Computed values

sapphire (Al2O3), Mg_Al-Y_Al, charge +1, spin 1, about C1 symmetry, nucleus: Y with 8 O at 2.07 to 3.04 Å, part of the defect, 3.11 Å from the atom with the most spin
functional: DD-PBE0 on HSE06 geometries
net spin within the atom's Voronoi cell: 0.011 electrons

zircon (ZrSiO4), F_O-V_O, charge -2, spin 1/2, about Cs symmetry, nucleus: Si with 4 O at 1.63 to 1.67 Å, 2.8 Å from the atom with the most spin
functional: r2SCAN on HSE06 geometries
net spin within the atom's Voronoi cell: -0.009 electrons